transition-state theory on PBEsol with r²SCAN+rVV10's prefactor gives a single Ru adatom at a close-packed step of Ir(100) (remark: the same calculation in r2SCAN+rVV10 missed its lab check on barriers; functionals disagree on its spin) a rate per path of hopping along the step's foot (25 °C) of 8.5e-07 s⁻¹, a rate per path of hopping along the step's foot (100 °C) of 0.0053 s⁻¹, a rate per path of hopping along the step's foot (250 °C) of 110 s⁻¹ and a rate per path of hopping along the step's foot (400 °C) of 28000 s⁻¹.

CCSD(T)//ωB97X-D3(BJ) gives the dipolar dissociation (DD) channel e + MnOCl2 → Cl⁻ + [MnOCl]⁺ + e (gas phase, rearranged cation) (remark: not checked against measurements; some of this molecule's thresholds have a large triples correction; spin-contaminated; a ground state's spin is unsure) a thermochemical threshold energy at 0 K of 9.39 eV.

ωB97M-V without VV10//ωB97X-D3(BJ) predicts that gaseous SiBrI2 (name: bromodiiodosilyl radical) (remark: not checked against measurements) has a mean static electronic polarizability of 18.3 Å³.

DFT-PBEsol predicts that Sb substituting for Si at the (112)[1-10] symmetric tilt grain boundary in C11b MoSi2 (one solute atom per 0.82 nm²) (remark: not checked against measurements; the solute relaxes over 1 Å off that site) has a segregation energy from a substitutional site in bulk MoSi2 (negative if bound) (most stable site) of -0.99 eV.

PBEsol ΔSCF on r²SCAN+rVV10 geometries gives a C atom (bonded to H and 2 O, and to O of the surface) of intact adsorbed HCOOH on clean monoclinic ZrO2(-111) surface (coverage = 0.75/nm2) (remark: its lab check passed, but had no case like this; at best metastable, as a reacted form is lower) a core-level C 1s binding energy (from the vacuum level of the adsorbate-free surface, calibrated to one measured line) of 294.33 eV.

DFT-r2SCAN predicts that the Ge_Hf defect in ordered Hf0.5Zr0.5O2 in No. 7 (polar orthorhombic phase, Hf and Zr in alternate (001) planes, charge 0, atom: O with 1 Hf at 2.01 Å and 2 Zr at 2.01 to 2.13 Å, 2.8 Å from the defect) has a Bader charge of O (ground state) of -1.27 e and a change in the Bader charge of O (from the perfect crystal) of 0.08 e.

r²SCAN+rVV10 predicts that wurtzite Al0.75Sc0.25N with Ga on 16.7% of the cation sites ((0001) film at -2% biaxial strain, one quasi-random Al28Sc12Ga8N48 cell) has a density of 3.918 g/cm³, an effective polar phonon frequency (perpendicular to c) of 628 cm-1 and an effective polar phonon frequency (along c) of 551 cm-1.

ωB97X-D3(BJ) gives gaseous TaH2F2 (name: difluorodihydridotantalum) a zero-point energy of 0.442 eV, a lowest harmonic wavenumber of 130 cm-1 and a highest harmonic wavenumber of 1960 cm-1.

DFT-r2SCAN predicts that the F_i–C_i complex in diamond cubic silicon (charge -1, Cs symmetry, atom: the defect's F, with 1 Si as neighbours) (remark: further local modes may be missing) has an on-site force constant (stiffest axis, with all other atoms held) of 23.1 eV/Å², an on-site force constant (middle axis, with all other atoms held) of 5.28 eV/Å² and an on-site force constant (softest axis, with all other atoms held) of 3.96 eV/Å².

PBE0-D3(BJ)//ωB97X-D3(BJ) gives the gas-phase dissociative ionization e⁻ + TaOF3 → TaF3⁺ + O + 2 e⁻ (remark: not checked against measurements) a thermochemical threshold energy at 0 K of 16.00 eV.

DFT-r2SCAN gives the V_O–As_Si complex in alpha-quartz silica in No. 154 (N↑ − N↓ equivalent to 0 μB at q = +1 and 1 μB at q = 0, higher-lying local minimum at q = 0) (remark: one vibration describes it poorly; from an extrapolated curve; such barriers missed their lab check, and real ones can be far lower) a classical capture barrier from the configuration-coordinate curves (electron capture at charge +1) of 0.11 eV, a Marcus capture barrier (electron capture at charge +1) of 0.03 eV and a Marcus capture barrier (hole capture at charge 0) of 0.12 eV.

r²SCAN ΔSCF gives the V_S defect in tungstenite (tungsten disulfide) in No. 194 (2H polytype, at the measured lattice, charge 0, atom: W with 5 S at 2.37 to 2.40 Å, 2.4 Å from the defect) (remark: such values missed their lab check, which had only other elements) a core-level W 4f binding-energy shift (relative to the perfect crystal) of -0.09 eV, an initial-state part of the W 4f shift (relative to the perfect crystal) of -0.02 eV and a final-state (screening) part of the W 4f shift (relative to the perfect crystal) of -0.07 eV.